Simulation summary

compound; symmetry; case; lab value; functional; result
cubic BaTiO3; Pm-3m, cubic; +0.5% [110] uniaxial strain; -; rigid-ion Morse (force field); lowest optical phonon frequency at Γ (imaginary shown as negative) 189.6 cm⁻¹
InAl2N3; P63mc, hexagonal; -; -; r²SCAN; "lowest optical phonon frequency at Γ (imaginary shown as negative) 61.25 cm⁻¹; relative permittivity ε_r (electronic contribution, averaged over directions) 5.112; n_avg (long-wavelength limit, mean over directions) 2.261"
cubic WO3; -; (001) in-plane biaxial strain of +2.4%; -; GGA-PBEsol; lowest optical phonon frequency at Γ (imaginary shown as negative) -366.9 cm⁻¹
ZrSiO4; F-43m, cubic; -; "ZrSiO4 (phase not stated): electronic permittivity 3.8 (from refractive index squared); ZrSiO4 (zircon): refractive index 1.923 (at 589 nm, 293 K, birefringent crystal); ZrSiO4 (zircon, I41/amd): size of the birefringence 0.055 (single crystal, visible)"; GGA-PBE; "lowest optical phonon frequency at Γ (imaginary shown as negative) 46.88 cm⁻¹; relative permittivity ε_r (electronic contribution, averaged over directions) 2.311; n_avg (long-wavelength limit, mean over directions) 1.520; birefringence Δn (n_e − n_o) 0.000"
tetragonal PdO; P42/mmc, tetragonal; -; -; r²SCAN; lowest optical phonon frequency at Γ (imaginary shown as negative) 156.3 cm⁻¹
ZrTe2; -; atomically thin sheet; -; DFT-LDA; lowest optical phonon frequency at Γ (imaginary shown as negative) 98.88 cm⁻¹
Ge7Si; P3m1, trigonal; -2.25% strain along the [11-20] axis, no transverse cell relaxation; -; GGA-PBEsol; lowest optical phonon frequency at Γ (imaginary shown as negative) 47.07 cm⁻¹
GeSi3; P-4m2, tetragonal; -; -; DFT-LDA; lowest optical phonon frequency at Γ (imaginary shown as negative) 122.9 cm⁻¹
SnSiC2; R3m, rhombohedral; -; -; PET-MAD-S 1.6+D3(BJ) (machine-learned potential); lowest optical phonon frequency at Γ (imaginary shown as negative) 174.9 cm⁻¹
Ni4N; Pm-3m, cubic; -; -; GGA-PBE; lowest optical phonon frequency at Γ (imaginary shown as negative) 125.8 cm⁻¹
Sb2Se2Te; R3m, rhombohedral; -; -; PBE+D3(BJ); lowest optical phonon frequency at Γ (imaginary shown as negative) 51.08 cm⁻¹
CdAs2O6; P-31m, trigonal; +3% equibiaxial strain in (0001), other strain components zero; -; GGA-PBEsol; "lowest optical phonon frequency at Γ (imaginary shown as negative) 111.4 cm⁻¹; relative permittivity ε_r (electronic contribution, averaged over directions) 4.493; n_avg (long-wavelength limit, mean over directions) 2.120"
Pt2ZnAg; P4/mmm, tetragonal; (001) in-plane biaxial strain of -3%; -; GGA-PBE; lowest optical phonon frequency at Γ (imaginary shown as negative) 102.4 cm⁻¹
WNb3C2N2; Pm; -; -; MACE-MPA-0 (machine-learned potential); lowest optical phonon frequency at Γ (imaginary shown as negative) 130.8 cm⁻¹
HfZrO4; Pmmn; +1% biaxial strain in the (001) plane; -; GGA-PBEsol; "lowest optical phonon frequency at Γ (imaginary shown as negative) 25.10 cm⁻¹; relative permittivity ε_r (electronic contribution, averaged over directions) 5.376; n_avg (long-wavelength limit, mean over directions) 2.319"
PtNi3GeSi3; Pm, monoclinic; -; -; SevenNet-l3i5 (machine-learned potential); lowest optical phonon frequency at Γ (imaginary shown as negative) 83.53 cm⁻¹